Calculated properties

Q³ α-cristobalite SiO2(101) surface (4.9 SiOH nm⁻²), band of the bend of OH bonded to Ga and Hf (mixed with the Hf-O stretch of O bonded to Ga and Hf; Hf-O stretch of OH bonded to Hf; one mode per cell) at the reacting site after the step Hf-O-H* + GaMe3 → Hf-O-GaMe2* + CH4 (earlier: HfCl4 binds at O-H and loses Cl as HCl, then H2O replaces the grafted group's Cl with OH, releasing HCl (three times)), 1.6 nm² per periodic cell | rev-vdW-DF2 (remark: not checked against measurements; the product may have lower forms) | surface-normal component of the infrared intensity per cell 2.2 km/mol